p(2×2) asymmetric-dimer reconstruction of bare Si(100), etch step (*Si)2(*SiCl)SiCl → the surface without it + SiCl2(g) (SiCl2 leaving, with its neighbour's Cl; once the site has reacted with 1 Cl2), 1.18 nm² surface cell by HSE06-D3(BJ)//r²SCAN+rVV10 (remark: r2SCAN+rVV10 missed its lab check on desorption; for the first to leave a perfect terrace) → energy change of reaction through to fully separated products 5.75 eV, desorption energy of the product molecule 2.81 eV
Sb substituting for Si at the coincidence interface of C54 TiSi2(001) with Ru(0001), substituting on the most open Si site, one solute atom per 0.79 nm², matched at 1:3 surface cells, rotated by 29.9°, Ru strained by 2% and 1.4%, with a the shortest axis and c the longest by DFT-r2SCAN (remark: not checked against measurements; an idealized interface, with no sites tried inside the Ru) → E_seg vs. substitutional solute in bulk TiSi₂ (E_seg < 0: segregation favored) -0.08 eV
amorphous InZnO_x (In/Zn = 1/1), O atom (bonded to 2 In and 2 Zn; 3.53 Å from the defect) at an O vacancy (charge 0; the missing O was bonded to 3 In and 1 Zn; nearest metals Zn at 1.9 Å, In at 2.1 Å, In at 2.2 Å, In at 2.7 Å and Zn at 3.3 Å) by DFT-r2SCAN (remark: such values missed their lab check; a learned potential made the glass; the structure isn't a minimum in HSE06; it may ionize in a larger cell) → ¹⁷O quadrupolar coupling constant C_Q -1.71 MHz, electric field gradient asymmetry parameter 0.44
aqueous cleavage of the Sn-O bond of Sn(OH)3-OGa(OH)2(H2O) (a cluster model of an oxide of In, Ga, Zn or Sn, such as IGZO or ITO) by HF, with 3 extra explicit water molecules and 1 M etchant, route where the new group first attaches to the metal by ωB97M-V/SMD//B3LYP-D4 (remark: this method missed its lab check; the change with temperature is unreliable; the metal has fewer neighbors than in many solids, so may react far more easily than its film; the metal may hold too few waters; ωB97M-V's barriers on metals are below measured ones; forms with a further bridge, which can be much lower, were left out) → Gibbs free energy of activation ΔG‡ at 80 °C for the greatest climb from the reactants or any previously reached minimum 53.8 kJ/mol, log10(k_Eyring/s⁻¹) per bond at 80 °C with 1 mol/L etchant 4.9
isolated Zn⁰–Pt⁰ atom pair, spin-polarized (unrestricted), lowest state found by scalar-relativistic r²SCAN → net unpaired electron count at an internuclear distance of 1.4 Å 0.00, net unpaired electron count at an internuclear distance of 1.5 Å 0.00, net unpaired electron count at an internuclear distance of 1.6 Å 0.00, net unpaired electron count at an internuclear distance of 1.8 Å 0.00, net unpaired electron count at an internuclear distance of 2 Å 0.00
an isolated pair of neutral Mg and Ca atoms, lowest electronic state found, the interaction energy over the bare nuclei's repulsion by scalar-relativistic r²SCAN (remark: not checked against measurements) → screening function Φ(R = 0.4 Å) 0.130, screening function Φ(R = 0.45 Å) 0.106, screening function Φ(R = 0.5 Å) 0.0862, screening function Φ(R = 0.6 Å) 0.0597, screening function Φ(R = 0.7 Å) 0.0438, screening function Φ(R = 0.8 Å) 0.0338
LiC6 (P6/mmm), r2SCAN structure by HSE06 + Boltzmann transport with a constant relaxation time (remark: the same calculation in r2SCAN missed its lab check on Hall coefficients for a constant mean free path; so anisotropic that a polycrystal's value can lie far from the mean) → low-field ordinary Hall constant at 295 K for a field applied along the a direction (positive if hole-like) -2.69 ×10⁻¹⁰ m³/C, normal Hall coefficient at 295 K in a weak magnetic field parallel to c (negative for n-type conduction) 0.449 ×10⁻¹⁰ m³/C, 295 K ordinary Hall coeff. (low field, avg. over directions, − for electrons, + for holes) -1.65 ×10⁻¹⁰ m³/C
P-decorated bcc Mo Σ3(110) twist GB, solute coverage of one atom per 0.84 nm² by DFT-PBEsol (remark: only its sign in r2SCAN was checked against measurements) → Rice-Wang change in work of separation per solute atom, solute at its most stable site on either fracture surface (negative if embrittling) -1.68 eV
CF₃ adsorbed at the bare (101) facet of anatase-phase TiO₂, intact molecule, surface coverage 0.86 nm^-2 by r²SCAN+rVV10 (remark: a self-trapped state could be lower; the gap nearly closes, so it's sensitive to the cell and method) → min. d(C–O), adsorbate C to surface O 1.32 angstrom, largest Δr(C–F) upon adsorption 0.027 angstrom
Er-doped, O-deficient tetragonal Hf₀.₅Zr₀.₅O₂ (P42/nmc) with Er on 12.5% of cation sites and compensating vacancies on 3.12% of O sites, zero pressure, one Hf₁₄Zr₁₄Er₄O₆₂ SQS by DFT-HSE06 (remark: not checked against measurements; the tetragonal cell is distorted, and is tetragonal only on average; 4f levels left out) → calculated energy band gap (counting any defect levels) 5.69 eV
SrTiO₃ (perovskite), (111) film, +3% epitaxial strain, Cc phase by HSE06 on r²SCAN+rVV10 geometries (remark: not checked against measurements) → calculated energy band gap 3.69 eV
a-InGaZnO₄ at a low density of 4.75 g/cm³, Ga atom (bonded to 4 O; 3.92 Å from the defect) at interstitial H (charge -1; as H on metal; nearest metals In at 1.9 Å, In at 2.1 Å, In at 2.8 Å, In at 2.8 Å and Zn at 2.9 Å) by LAK on r²SCAN geometries (remark: such values missed their lab check; a learned potential made the glass; the structure isn't a minimum in HSE06; usually not the lowest form at this charge) → C_Q(⁷¹Ga) 17.8 MHz
gas-phase ion-pair formation e⁻ + MoCl3(PMe3) → MoCl2(PMe3)⁺ + Cl⁻ + e⁻ by B2GP-PLYP-D3(BJ)//ωB97X-D3(BJ) (remark: not checked against measurements; a ground state's spin is unsure) → 0 K thermochemical limit for the reaction 6.93 eV
CaF2 (Fm-3m), interstitial C by DFT-HSE06 (remark: the guest may have taken a host atom's site) → C–F nearest-neighbour bond length for charge +4 1.29 angstrom
oxidative addition of SiH₂Cl₂ to Ir(acac)(CO) to form Ir(SiH₂Cl)(acac)Cl(CO) in the gas phase, acac: acetylacetonate by ωB97X-D3(BJ) → q(Ir) (Hirshfeld, reactant 1) 0.11 e, internuclear distance of the reacting Si–Cl bond in the second reactant 2.04 angstrom, Mayer's bond order for the reacting silicon-chlorine bond in the second-listed reactant 1.18, Hirshfeld charge of the silicon atom in the second reactant 0.35 e
layered hexagonal (held flat) Ga0.75Sc0.25N with In on 4.17% of the cation sites, stress-free, one quasi-random Ga34Sc12In2N48 cell by DFT-PBEsol (remark: not checked against measurements) → energy difference from the wurtzite phase, E − E_wurtzite 246.8 meV per formula unit
reaction CHCHCHCHC* → CHCHCHC* + CH* on Ru/Si-terminated CsCl-type RuSi(110) by harmonic transition-state theory on optB88-vdW//rev-vdW-DF2 (remark: the same calculation in rev-vdW-DF2 missed its lab check on barriers; the surface itself rearranges) → log10(k_f/s⁻¹) at 200 °C -1.8, log10(k_f/s⁻¹) at 300 °C 0.7, log10(k_f/s⁻¹) at 400 °C 2.5
alpha-germanium, N_Ge, at the measured lattice, charge 0, Td symmetry, local vibrational mode: the only one, 3-fold degenerate by DFT-r2SCAN (remark: the cell may be too small; may depend on the cell's size and k-points) → harmonic frequency 359 1/cm, harmonic vibrational frequency with the defect's ¹⁴N replaced by ¹⁵N 348 1/cm
TiSi₂ (titanium disilicide) (Fddd), Fᵢ, F₂ partial pressure of 1 bar, provided no compound precipitates by r²SCAN+rVV10 on rescaled r²SCAN geometries (remark: not checked against measurements) → log10 of the fluorine solubility (atoms per host atom) at 400 °C -2.5, log10 of the fluorine solubility (atoms per host atom) at 800 °C -3.0
splitting of chemisorbed CHOH into adsorbed HCO and a hydrogen adatom on Al-terminated Al₃Ta(110) by optB88-vdW//rev-vdW-DF2 (remark: the same calculation in rev-vdW-DF2 missed its lab check) → activation energy from the adsorbed reactant 0.93 eV
C₂H₅/IrAl(110), Al/Ir-terminated surface, surface cell area 1.02 nm² by RPBE//rev-vdW-DF2 (remark: not checked against measurements) → mean reaction energy per adsorbate for forming the adlayer from CH₄(g) and H₂(g), at 1.0 nm⁻² 1.71 eV, mean reaction energy per adsorbate for forming the adlayer from CH₄(g) and H₂(g), at 2.0 nm⁻² 1.72 eV, mean reaction energy per adsorbate for forming the adlayer from CH₄(g) and H₂(g), at 2.9 nm⁻² 1.72 eV, mean reaction energy per adsorbate for forming the adlayer from CH₄(g) and H₂(g), at 3.9 nm⁻² 1.74 eV, mean reaction energy per adsorbate for forming the adlayer from CH₄(g) and H₂(g), at 4.9 nm⁻² 1.83 eV, mean reaction energy per adsorbate for forming the adlayer from CH₄(g) and H₂(g), at 5.9 nm⁻² 1.92 eV
Ca-Hf co-doped wurtzite AlN with 8.33% Ca and 8.33% Hf on the cation sites, (0001) film, ε_xx = ε_yy = +2%, single SQS cell (Al₄₀Ca₄Hf₄N₄₈), single ferroelectric domain by r²SCAN+rVV10 (remark: not checked against measurements) → second-order elastic constant C11 306 GPa, second-order elastic constant C12 119 GPa, second-order elastic constant C13 113 GPa, second-order elastic constant C33 243 GPa, second-order elastic constant C44 111 GPa
gas-phase reaction Al(CH2CHCH2)Cl2 → AlCl2 + CH2CHCH2 by rev-vdW-DF2//PBE0-D3(BJ) (remark: not checked against measurements) → enthalpy of reaction at 298 K 251.2 kJ/mol
gaseous TiCl3 by PBE0-D3(BJ) → permanent electric dipole moment 0.00 D, HOMO energy level -7.67 eV, calculated E_LUMO − E_HOMO 4.49 eV, zero-point vibrational correction 9.9 kJ/mol, entropy at 298 K and standard pressure 333 J/(mol K), harmonic wavenumber of the strongest infrared band 503 1/cm